r2SCAN+rVV10 predicts that NiSi (001) (Pnma) deposited on Na3OCl (100) (Pm-3m) has a minimum distance across the interface d_min of 1.67 Å and an interfacial dipole shift of 2.40 eV.
r2SCAN+rVV10 predicts that NdZn (100) (Pm-3m) deposited on ScAlN2 (010) (Pmc21) [wurtzite (10-10)] has a minimum distance across the interface d_min of 1.95 Å and an interfacial dipole shift of 1.94 eV.
r2SCAN+rVV10 gives MoC (11-20) (P-6m2) deposited on Ga2O3 (0001) (R-3c) a minimum distance across the interface d_min of 2.09 Å and an interfacial dipole shift of -0.375 eV.
r2SCAN+rVV10 predicts that Cmcm NiB(110) on Fm-3m BaO(100) has a minimum distance across the interface d_min of 1.98 Å and an interfacial dipole shift of 2.83 eV.
r2SCAN+rVV10 predicts that Mg (0001) (P63/mmc) deposited on LaN (100) (Fm-3m) has a minimum distance across the interface d_min of 2.12 Å and an interfacial dipole shift of 1.51 eV.
r2SCAN+rVV10 predicts that Mo3Ge (110) (Pm-3n) deposited on ScAlO3 (100) (Pnma) has a minimum distance across the interface d_min of 2.00 Å and an interfacial dipole shift of 0.281 eV.
r2SCAN+rVV10 predicts that Fm-3m PtIn2(110) on I4/mmm Ba2ZnN2(110) has a minimum distance across the interface d_min of 2.17 Å and an interfacial dipole shift of 2.31 eV.
r2SCAN+rVV10 predicts that I4/mmm SrGa4(101) on Ama2 Sr2SnS4(100) has a minimum distance across the interface d_min of 2.43 Å and an interfacial dipole shift of -0.358 eV.